First-principles data

HSE predicts that double perovskite NaMgLaWO₆ [C2/m] has a computed maximum gap around the Fermi energy of 4.626 eV and a computed E_gap (HOMO-LUMO) of 4.626 eV.

r²SCAN gives a (100)-oriented tetragonal NpRu₂Si₂ surface [I4/mmm] (thickness t = 8.2 Å) an electronic density of states near the Fermi level (within about 0.2 eV) of 0.690 states/eV per atom, a spin polarization near EF of 30.16 % and a largest local spin magnetic moment μ_spin of 3.800 Bohr magnetons.

GGA-PBEsol predicts that trigonal PdS [P3̄m1] (at a (0001) biaxial strain of +2%) has a cell parameter a of 3.658 Å and a c-axis length of 5.535 Å.

HSE predicts that a neutral Sn antisite on the As site in rhombohedral LiSnAs [R3̄m] (24-site supercell) has a computed E_gap (HOMO-LUMO) of 0.000 eV.

r2SCAN-L predicts that a neutral vacant Ti site in tetragonal TiTaIr₂ [P4/mmm] (relative to the pure elements, supercell of 32 atoms) (remark: doubtful: it includes the strain energy of another functional's geometry) has an energy of formation of 1.99 eV.

HISS predicts that a (100)-oriented tetragonal YFe₂Ge₂ surface [I4/mmm] (thickness t = 3.9 Å) has a computed band gap of 0.00 eV. Experiment gives bulk YFe2Ge2 (ThCr2Si2 type, I4/mmm) a band gap of 0 eV (a metal, no gap).

r²SCAN gives monoclinic Nb₄VC₅ [C2/m] an electronic density of states near the Fermi level (within about 0.4 eV) of 0.400 states/eV per atom.

HSE gives a (112̄0)-oriented trigonal Ti₃TaGa₂C₂ surface [P3m1] (thickness t = 4.6 Å) a workfunction of 3.76 eV.

TPSS predicts that the (010) surface of SrN6 [Fddd] (5.7 Å film) has an ionization potential of 5.82 eV.

r²SCAN gives a (110) surface slab of ZrTiCoPd (with a thickness of about 8 Å, orientation given in the ordered crystal's own axes) a workfunction of 3.84 eV.

GGA-PBEsol predicts that a (100)-oriented tetragonal Ti₂NiAl surface [I4/mmm] (thickness t = 8.2 Å) has a computed band gap of 0.00 eV.

r2SCAN+rVV10 gives a Nb atom occupying a Si lattice site in tetragonal Ba₃SiO₅ [I4/mcm] (site fraction 1/4) a total magnetic moment per cell of 1 Bohr magnetons and a largest local spin magnetic moment μ_spin of 0.194 Bohr magnetons.

optB88-vdW predicts that a Br atom occupying a S lattice site (site 3 of 7) in triclinic TaW₃S₇Te [P1] (site fraction 1/14) has an electronic density of states near the Fermi level (within about 0.4 eV) of 0.209 states/eV per atom.

SevenNet-l3i5 (machine-learned potential) predicts that the (001) surface of Zr3CoSi2 [Pnma] (10.3 Å film) has a surface formation energy of 1.65 J/m².

r2SCAN+D4 predicts that the (11-20) surface of LiBeAs [P63mc] (7.7 Å film) has a CBM depth below vacuum of 2.89 eV.

r²SCAN predicts that a Hg atom occupying an In lattice site in rhombohedral Ba₃SmInS₆ [R3̄c] (site fraction 1/4) (remark: doubtful: the cell isn't fully relaxed) has a substitution energy E_sub of 3.17 eV.